{"compound": "amorphous InGaZnO4 with 6.9 OH/nm²", "system": "band of the antisymmetric W-F stretch of F bonded to W (the higher in wavenumber of 2 such; one mode per cell) at the reacting site before the step O-WF5* + H2O → O-WF4(OH)* + HF (earlier: WF6 binds at O-H and loses F as HF), 1.2 nm² surface cell", "method": "rev-vdW-DF2", "remark": "such values missed their lab check in r2SCAN+rVV10; one small patch, and a learned potential made the glass; less sure, as it couples to atoms that were held", "harmonic frequency ω [1/cm]": 571}
{"compound": "α-cristobalite SiO2(101) surface with 2.4 trimethylsiloxy and 2.4 OH groups per nm²", "system": "band of the umbrella of CH3 bonded to Si (2 modes per cell) at the reacting site before the step O-H* + SiMe3(NMe2) → O-SiMe3* + HNMe2, 1.6 nm² surface cell", "method": "DFT-PBEsol", "remark": "such values missed their lab check in r2SCAN+rVV10; one of several forms of this termination", "intensity-weighted mean harmonic frequency [1/cm]": 1208}
{"compound": "bare W(110)", "system": "band of the rock of CH3 bonded to N (the highest in wavenumber of 3 such; one mode per cell) at the reacting site after the step SiMe3(NMe2) → SiMe3* + NMe2*, 1.1 nm² cell", "method": "rev-vdW-DF2", "remark": "such values missed their lab check in r2SCAN+rVV10; the product may have lower forms", "harmonic frequency ω [1/cm]": 1150}
{"compound": "Si(100)-(2×1), with one H on each dimer atom", "system": "band of the bend of SiH bonded to three Si (10 modes per cell) at the reacting site before the step Si-H* + MoOCl4 → Si-MoOCl3* + HCl, 1.2 nm² cell", "method": "rev-vdW-DF2", "intensity-weighted mean harmonic frequency [1/cm]": 592}
{"compound": "tetragonal HfSiO4 (hafnium orthosilicate)", "space_group": "No. 141", "system": "La_Hf–B_Si center, charge 0, Cs symmetry, local vibrational mode: the 2nd highest of 3", "method": "HSE06 at r2SCAN's lattice", "remark": "its lab check passed, but had no case like this; may lie within the host's longitudinal optical band", "harmonic frequency ω [1/cm]": 1185}
{"compound": "Mo(110) (clean)", "system": "band of the antisymmetric deformation of CH3 bonded to Al (mixed with the antisymmetric deformation of CH3 bonded to Al and Mo; 2 modes per cell) at the reacting site after the step AlMe3 → AlMe2* + Me*, 1.1 nm² surface cell", "method": "DFT-PBEsol", "remark": "such values missed their lab check in r2SCAN+rVV10; the product may have lower forms", "intensity-weighted mean harmonic frequency [1/cm]": 1364}
{"compound": "hydroxyl-terminated bixbyite Y2O3(111) with 3.1 bridging OH groups per square nanometer", "system": "gain peak (mostly the umbrella of CH3 bonded to Si; the higher in wavenumber of 2 such) in the infrared difference spectrum (after less before, reacting groups only, field normal to the surface, 20 cm-1 line width) of the step O-H* + SiMe3(NMe2) → O-SiMe3* + HNMe2, 1.9 nm² surface cell", "method": "r2SCAN+rVV10", "remark": "such values missed their lab check in r2SCAN+rVV10; the product may have lower forms", "harmonic frequency ω [1/cm]": 1274}
{"compound": "hydroxylated monoclinic HfO2(001) slab carrying 7.6 bridging OH groups per square nanometer", "system": "band of the Mo-O stretch of O bonded to Mo (one mode per cell) at the reacting site after the step O-H* + MoO2Cl2 → O-MoO2Cl* + HCl, 1.1 nm² surface cell", "method": "rev-vdW-DF2", "remark": "such values missed their lab check in r2SCAN+rVV10; the product may have lower forms", "harmonic frequency ω [1/cm]": 962}
{"compound": "saturated GaAs(110) with one Ga–OH bond per topmost Ga and one As–H bond per topmost As", "system": "band of the Ga-O stretch of O bonded to Ga and Si (mixed with the Si-O stretch of O bonded to Ga and Si; one mode per cell) at the reacting site after the step O-H* + SiMe3(NMe2) → O-SiMe3* + HNMe2, 1.4 nm² surface cell", "method": "r2SCAN+rVV10", "remark": "the product may have lower forms", "harmonic frequency ω [1/cm]": 499, "harmonic vibrational frequency upon H-to-D isotopic substitution [1/cm]": 471}
{"compound": "p(2×2)-O on Ru(0001) at a quarter monolayer in hcp hollows", "system": "band of the symmetric C-H stretch of CH3 bonded to Pt (3 modes per cell) at the reacting site after the step Pt(MeCp)Me3 → C9H15Pt* + H* (Pt(MeCp)Me3 dissociates at a C-H bond of the ring's methyl), 1.0 nm² surface cell", "method": "DFT-PBEsol", "remark": "such values missed their lab check in r2SCAN+rVV10; the product may have lower forms", "intensity-weighted mean harmonic frequency [1/cm]": 2948}
{"compound": "β-Si3N4(0001) covered with NH2 (6.0 nm⁻²) and NH (6.0 nm⁻²)", "system": "band of the bend of CH bonded to two C and Ru (mixed with the C-C stretch of CH bonded to two C and Ru; the highest in wavenumber of 7 such; 2 modes per cell) at the reacting site after the step Ru(chd)(CO)3 → Ru(chd)(CO)2* + CO (chd = 1,3-cyclohexadiene), 1.5 nm² surface cell", "method": "r2SCAN+rVV10", "remark": "such values missed their lab check in r2SCAN+rVV10; the product may have lower forms", "intensity-weighted mean harmonic frequency [1/cm]": 1436, "harmonic vibrational frequency upon H-to-D isotopic substitution [1/cm]": 1328}
{"compound": "α-aluminium oxide", "space_group": "No. 167", "system": "Mg_Al–C_Al center, charge -1, C1 symmetry, local vibrational mode: the 2nd highest of 2", "method": "PBEsol at r2SCAN's lattice", "remark": "its lab check passed, but had no case like this", "harmonic frequency ω [1/cm]": 1042}
{"compound": "hexagonal-phase La2O3(0001), bare", "system": "band of the antisymmetric C-H stretch of CH3 bonded to N (the lower in wavenumber of 2 such; one mode per cell) at the reacting site after the step SiMe3(NMe2) → SiMe3* + NMe2*, 1.2 nm² surface cell", "method": "r2SCAN+rVV10", "remark": "such values missed their lab check in r2SCAN+rVV10; the product may have lower forms", "harmonic frequency ω [1/cm]": 2953, "anharmonic frequency (Morse estimate) [1/cm]": 2819, "harmonic vibrational frequency upon H-to-D isotopic substitution [1/cm]": 2183}
{"compound": "CuAu-I ordered GaInAs2", "system": "H_i–V_In center, In and Ga in alternate (001) planes (the real alloy is mostly random), charge -2, Cs symmetry, local vibrational mode: the 3rd highest of 3, a bend or wag of H across its bond to As", "method": "RPBE at r2SCAN's lattice", "vibrational wavenumber in the harmonic approximation using a cell with 64 sites and a single k point [1/cm]": 453}
{"compound": "Rh(111) (clean)", "system": "band of the antisymmetric Mo-O stretch of O bonded to Mo and Rh (one mode per cell) at the reacting site before the step MoO2Cl* → MoO2* + Cl* (earlier: MoO2Cl2 dissociates at its bond to Cl), 1.0 nm² surface cell", "method": "r2SCAN+rVV10", "remark": "such values missed their lab check in r2SCAN+rVV10", "harmonic frequency ω [1/cm]": 793}
{"compound": "tetragonal rutile stannic oxide", "system": "N_O–Al_Sn center, charge +4, C1 symmetry, local vibrational mode: the highest of 6 found about its light atoms", "method": "DFT-r2SCAN", "remark": "its lab check passed, but had no case like this; the defect has a further local mode, which wasn't calculated", "harmonic frequency ω [1/cm]": 1275, "harmonic wavenumber after ¹⁴N → ¹⁵N isotopic substitution at the defect N atom [1/cm]": 1253, "ω_harm (¹⁶O→¹⁸O, one O at 1.26 Å from defect N) [1/cm]": 1252}
{"compound": "Al(111) (clean)", "system": "band of the antisymmetric C-H stretch of CH3 bonded to C (4 modes per cell) at the reacting site after the step Ru(dmbd)(CO)3 → Ru(dmbd)(CO)2* + CO* (dmbd = 2,3-dimethylbutadiene), 1.1 nm² surface cell", "method": "r2SCAN+rVV10", "remark": "such values missed their lab check in r2SCAN+rVV10; the product may have lower forms", "intensity-weighted mean harmonic frequency [1/cm]": 3085, "anharmonic frequency (Morse estimate) [1/cm]": 2956, "harmonic vibrational frequency upon H-to-D isotopic substitution [1/cm]": 2283}
{"compound": "AlN (aluminium nitride)", "system": "N_i–Hf_Al center, charge 0, Cs symmetry, local vibrational mode: the only one", "method": "HSE06 at r2SCAN's lattice", "harmonic frequency ω [1/cm]": 1155}
{"compound": "Cu(110) (clean)", "system": "gain peak (mostly the antisymmetric C-H stretch of CH3 bonded to Si; the lower in wavenumber of 2 such) in the infrared difference spectrum (after less before, reacting groups only, field normal to the surface, 20 cm-1 line width) of the step SiMe3(NMe2) → SiMe3* + NMe2*, 1.1 nm² surface cell", "method": "r2SCAN+rVV10", "remark": "such values missed their lab check in r2SCAN+rVV10; the product may have lower forms", "harmonic frequency ω [1/cm]": 3058}